First-principles data

formula  symmetry  theory  remark  electron effective mass [electron masses]
CaK$_2$S$_4$Zr  P2/m, no. 10  r2SCAN  -  0.66
HgMgTe$_5$Zn$_3$  R3m, no. 160  PBEsol+D3  -  0.07
Br$_8$Cd$_2$GeSn  P-1, no. 2  r2SCAN+rVV10  -  0.51
Cd$_2$STe$_6$Zn$_5$  R3m, no. 160  r2SCAN  -  0.16
CdSSe$_2$Zn$_2$  Cm, no. 8  MGGAC  -  0.18
As$_2$Ba$_3$N$_8$O$_6$P$_4$  P-1, no. 2  r2SCAN  -  0.69
Cd$_2$MgO$_6$Zn$_3$  P3m1, no. 156  HSE06  -  0.26
K$_3$Po$_2$Rb  P-4m2, no. 115  PBEsol+SOC  -  0.22
AuCsSeTeZn  C2/m, no. 12  PBEsol  -  0.26
BeIn$_2$N$_4$Si  I-42m, no. 121  LMBJ  -  0.27
In<sub>2</sub>AlGaS<sub>4</sub> (indium aluminum gallium sulfide)  P1  PBEsol  -  0.23
barium metatantalate (BaTa$_2$O$_6$)  P-31m, no. 162  TASK  doubtful  6.09
BaCa$_3$O$_4$  P6$_3$/mmc, no. 194  r2SCAN  -  0.80
Ga$_2$KRbTe$_4$  I422, no. 97  SCAN+rVV10  -  0.29
AuLaO$_2$S  P2$_1$, no. 4  PBEsol  -  0.90
SSe$_2$TeZn$_4$  I-42m, no. 121  HSE06  -  0.14
K$_2$ORb$_4$Te$_2$  I4/mmm, no. 139  MS0  -  0.35
MgSr$_2$Te$_3$  P-3m1, no. 164  PBEsol  -  0.35
InLiMgO$_3$  Imm2, no. 44  LDA  -  0.31
BiSbAlS4Cl  Cm  v2-sregTM  -  0.39
C$_3$HfTi$_2$  P3m1, no. 156  HSE06  -  0.45
TlZnInI2Br4  C2  rev-vdW-DF2  -  0.88
NaCdI3  C2/m  vdW-DF2  -  0.29
Hf2GeN4  P-3m1  PBEsol  -  0.23